{"formula": "KPF6", "sg": "R-3", "xc": "evGW0@r2SCAN", "computed smallest direct gap [eV]": 13.13}
{"formula": "Ir2HgGa", "sg": "P42/mmc", "xc": "MS-B86bl", "computed band gap [eV]": 0.00}
{"formula": "CuAgSe6", "sg": "No. 12", "xc": "rev-vdW-DF2", "formation energy [eV per atom]": 0.04}
{"formula": "C4H5N3O5", "sg": "No. 2", "case": "-3.6% biaxial strain in the (001) plane", "xc": "SOGGA", "remark": "doubtful", "electron effective mass [electron masses]": 5.42}
{"formula": "TaMg2Se3", "sg": "No. 164", "xc": "LDA", "remark": "without LO-TO splitting", "highest zone-center phonon [cm⁻¹]": 327}
{"formula": "Ti2MgO4", "sg": "No. 63", "case": "+3% biaxial strain in the (001) plane, other dimensions held", "xc": "GFN1-xTB (tight binding)", "density of states within about 0.4 eV of the Fermi level [states/eV per atom]": 1.044, "energy relative to the unstrained cell [meV/atom]": 12.48, "mean in-plane stress, positive in tension [GPa]": 6.834}
{"formula": "GeSi4C2", "sg": "No. 160", "xc": "HSE", "formation energy [eV per atom]": 0.36}
{"formula": "VNa3Te4", "sg": "No. 160", "case": "at 4.5 GPa", "xc": "HSE", "computed band gap [eV]": 0.59}
{"formula": "CoTaGe2", "sg": "No. 129", "xc": "vdW-DF2", "density of states within about 0.2 eV of the Fermi level [states/eV per atom]": 0.617}
{"formula": "MnTaSe5", "sg": "No. 11", "case": "+1.5% uniaxial strain along [010], other dimensions held", "xc": "PBEsol+DMFT", "remark": "not the ground state", "largest lasting moment of a d shell in the paramagnet [μB]": 3.692, "largest instantaneous moment of a d shell [μB]": 3.843}
{"formula": "SnCs2Cl4I2", "sg": "No. 139", "xc": "MACE-MPA-0 (machine-learned potential)", "lowest optical phonon at the zone centre (negative if imaginary) [cm⁻¹]": -25.07}
{"formula": "CrSi2-type Al2W", "case": "at 2 GPa", "xc": "SG4", "density of states within about 0.2 eV of the Fermi level [states/eV per atom]": 0.728}
{"formula": "B7As3Sb4", "sg": "R3", "xc": "HSE", "volume [Å³ per atom]": 15.9}
{"formula": "Ni2Co2Hf3Si5", "sg": "No. 25", "xc": "r²SCAN", "lattice constant a [Å]": 3.960, "lattice constant b [Å]": 8.051, "lattice constant c [Å]": 5.710, "density [g/cm³]": 8.312, "mean distance to the nearest neighbour [Å]": 2.376}
{"formula": "CaSr2BaS4", "sg": "No. 65", "case": "-2% biaxial strain in the (001) plane", "xc": "TPSS", "remark": "doubtful", "electron effective mass [electron masses]": 0.42}
{"formula": "Pd8Mo", "sg": "No. 139", "case": "+0.75% biaxial strain in the (001) plane", "xc": "r²SCAN", "strain normal to the (001) plane [%]": -0.997}